Cd₂LaRh [Cmcm] / PBEsol+DMFT / largest long-lived d-shell local moment in the paramagnetic state: 0.038 μ_B / max. d-shell μ_inst: 1.091 μ_B / quasiparticle mass enhancement factor m*/mb: 1.035
1T-NbS₂, at 2 GPa / PBEsol+DMFT / largest long-lived d-shell local moment in the paramagnetic state: 0.152 μ_B / max. d-shell μ_inst: 1.673 μ_B / quasiparticle mass enhancement factor m*/mb: 1.106
MgAgAs-type TiPtGe, +2.4% shear strain between [001] and [110] / PBEsol+DMFT / largest long-lived d-shell local moment in the paramagnetic state: 0.000 μ_B / max. d-shell μ_inst: 1.573 μ_B
Fe2Ni5Pd5 [Pmmm], Pmmm order with 67% unlike pairs / PBEsol+DMFT / largest long-lived d-shell local moment in the paramagnetic state: 2.918 μ_B / max. d-shell μ_inst: 3.039 μ_B